1. Sn4OF6 in P212121, (001) slab, thickness t = 8.0 Å: SevenNet-l3i5 (machine-learned potential) surface energy σ 0.14 J/m^2
2. La2Rh4AlGe3 in P-4m2, neutral rhodium vacancy (VRh) (site 1 of 3), supercell size: 30 atoms, reference: pure elements: N12 (remark: doubtful: it includes the strain energy of another functional's geometry) defect formation energy 2.41 eV